DFT results

At the hybrid DFT (HSE06) level, CsRbK2Cl4 [P2/m] shows a strong optical absorption onset E_onset at 10 μm⁻¹ of 7.231 eV, a R(589 nm) of 4.575 %, a refractive index at 589 nm of 1.544, an extinction coefficient at 589 nm of 0.000, a refractive index at 193 nm of 1.817 and an extinction coefficient at 193 nm of 0.089.
At the evGW0@r²SCAN level, Ca5Bi2O2 [P4/mmm] (+2.4% biaxial strain in the (001) plane) shows a strong optical absorption onset E_onset at 10 μm⁻¹ of 2.771 eV, a R(589 nm) of 22.75 %, a refractive index at 589 nm of 2.824, an extinction coefficient at 589 nm of 0.000, a refractive index at 193 nm of 1.458 and an extinction coefficient at 193 nm of 2.289.